Computed values

NiCu5 (space group Amm2, no. 38), neutral Cu-on-Ni antisite defect (Cu_Ni), 36-atom cell; HSE; density of states within about 0.4 eV of the Fermi level 0.271 states/eV per atom
In2SnS(110) surface (space group I-42d, no. 122), 6.6 Å film; r2SCAN+D3(BJ)-ATM; surface energy 0.51 J/m2